Simulation summary

Al3Ga3Os5Ru4Si9 in P-1, temperature: 300 by DFT-r2SCAN => four-phonon contribution to the total scattering rate of heat-carrying phonons at room temperature (BTE, r2SCAN) 6.0 %, MFP below which phonons contribute 50% of κ_lat at room temperature (r²SCAN, BTE) 64.2 nm
ZnSnN2 (zinc tin nitride) in P-4m2 by DFT-HSE06 => calculated band-gap energy 1.2 eV
AlGa4KP6Sn(01-19) surface in P3m1 by DFT-r2SCAN (remark: may be polar) => E_surf 0.8 J m-2
GaGeIr2 in Pmn2_1 by DFT-PBEsol => E_form -0.3 eV per atom
TlBaLaSi3O9 in P-1 by DFT-HSE06 => calculated smallest direct gap 5.46 eV, bandgap calculated with spin–orbit coupling (SOC) 5.16 eV
LiZnSCl in R3m, temperature: 300 by Boltzmann equation in PET-MAD, on a structure that the potential relaxed and DFT didn't => average lattice thermal conductivity at room temperature from the Boltzmann transport equation with a machine-learned potential 11.90 W m⁻¹ K⁻¹, largest principal value of the lattice thermal conductivity tensor at room temperature (machine learning interatomic potential, phonon BTE) 14.21 W m⁻¹ K⁻¹, smallest principal value of the MLIP-based BTE lattice thermal conductivity tensor at room temperature 7.29 W m⁻¹ K⁻¹, ratio of maximum to minimum directional lattice thermal conductivity at room temperature from the Boltzmann transport equation with a machine learning interatomic potential 1.95, average isotopically pure lattice thermal conductivity at room temperature (BTE, machine-learning potential) 12.46 W m⁻¹ K⁻¹, MLIP-BTE average phonon linewidth normalized by frequency at room temperature 1.89 %
4H-aluminum nitride by G0W0@r²SCAN => calculated min. direct gap (G0W0, incl. SOC) 6.32 eV, calculated difference between the direct and fundamental band gaps (G0W0+SOC) 0.21 eV
B3Be2N7 in P-62m by r²SCAN+rVV10 => E_form -0.9 eV per atom
AlCo3O6 in Pc by DFT-r2SCAN => bulk modulus 273 GPa
BaO7Si2Ti in P4/mbm by DFT-r2SCAN => ρ 3.89 g cm⁻³, atomisation energy per atom 6.47 eV per atom
BGaTi2 in P6_3/mmc by DFT-PBEsol => bulk modulus 122 GPa
La2NpO4S in R-3m by DFT-HSE06 => ν of the strongest IR band at the HSE06 level 264 1/cm, IR intensity of the strongest mode (HSE06) 3099 km/mol per formula unit, total IR intensity per unit volume (HSE06) 51.23 km/mol per Å³, HSE06 intensity of the strongest IR band as a share of the total IR intensity 44 %, frequency of the highest optical mode at Γ calculated with the HSE06 hybrid functional, neglecting LO–TO splitting 554 1/cm
IrLa2Te in R-3m by DFT-r2SCAN => intermediate principal plasma energy normalized to the largest 0.91, integrated solar absorptance A_sol of an optically flat surface 61 %, daylight transmittance at a film thickness of 10 nm 36 %, −ε_1/ε_2 at 633 nm 0.00, R(633 nm) 38 %, polarization contrast in reflectance at 633 nm 3 points
F6O2Si3 in C2/c by DFT-HSE06 => E_form -3.0 eV per atom
B7BeZr4 in P6/mmm by DFT-r2SCAN => r2SCAN resistivity of a square wire of width 8 nm at room temperature, including any spin-orbit correction 24.3 micro-ohm cm, Drude relaxation time at room temperature (r2SCAN, with any spin-orbit correction) 27.3 fs, phonon contribution to the resistivity at 77 K from Ziman's formula with the r2SCAN functional and any spin-orbit coupling (SOC) correction 0.39 micro-ohm cm, unscreened plasma frequency (r2SCAN, spin-orbit corrected where applicable) 4.82 eV, temperature coefficient of the phonon-limited resistivity at room temperature 0.508 % per K, resistivity along the most resistive direction divided by that along the least resistive (r²SCAN, any spin-orbit correction included) 1.19
Al5Nb in P-62c by DFT-r2SCAN => magnetic moment 0.0 μB/atom
Mg3Te4Tl2 in Ibam by r²SCAN+rVV10 => volume per atom 33 Å3/atom
Al2LiN4Nb in Pmn2_1 by DFT-r2SCAN => volume per atom 11 Å3/atom
Nb3O5W in Amm2 by DFT-r2SCAN => bulk modulus 239 GPa
KAu5 in P6/mmm, (20-21) surface by DFT-r2SCAN => WF 4.0 eV
CdO5Sn2 in Cmcm, wavelength: 355, thickness: 2000, diameter: 80, bias: 5, gap: HSE06, bands: semilocal by a photodiode's simulation (drift-diffusion, with HSE06's gap and AMSET on r²SCAN's bands) => PD bandwidth 7.62 GHz, photodiode quantum efficiency (QE) at 355 nm 100 %, η × f_3dB 7.62 GHz, J_sat 604.3 A/cm²
Bi3La3O11 in Pn-3 by r²SCAN, with independent particles => k (film, λ = 248 nm) 0.50, film n at 248 nm 2.45
Mo2N4Zr in Cc by r²SCAN, at 300 K with vibrations => r2SCAN volume at room temperature including vibrational effects 11.48 Å3/atom
MgP3Te in P2_1 by r²SCAN+rVV10 => calculated Kane parameter E_p for the transition across the lowest direct bandgap 1.14 eV
BaFe3NiP12 in R-3 by DFT-r2SCAN => bulk modulus 149 GPa
Ir3Os2 in R-3m by time-dependent r²SCAN => position of the main maximum of −Im(1/ε) in TD-DFT 33.4 eV
BiSbTe3 in R3m by strained cells' levels (r²SCAN, without spin-orbit coupling) => electron deformation potential 4.1 eV
Cs2Ge3Hf2O16Ta2 in Cmm2 by r²SCANh => volume per atom 22 Å3/atom
IrLi2Sb in F-43m by r²SCAN+rVV10, from the optical spectrum => conduction-electron plasma energy 6.52 eV
Hg2Li4P2Se in P-3m1 by r²SCAN+rVV10 => bulk modulus 47 GPa
AlGe8Sb in Pmn2_1 by r²SCAN+rVV10 => E_form 0.0 eV per atom
Al2In4S9 in P6_3cm by TASK => calculated TASK lowest direct band gap minus fundamental band gap 0.10 eV